Simulation summary

Q: What does rVV10 give for Hf2Sn2Se3S5 in Cm?
A: The shear modulus (Hill average) is 19.17 GPa, the Young's modulus (Hill average) is 48.71 GPa, the highest zone-centre vibration of the computed cell is 306.2 cm⁻¹, the energy of mixing from HfSnS4 and HfSnSe4 in the P3m1 structure is -6.829 meV/atom and the Poisson's ratio (Hill average) is 0.271.

Q: What does PET-OMat-S (machine-learned potential) give for Hf₅Ta in P6̄2m?
A: The volume is 22 Å³/atom.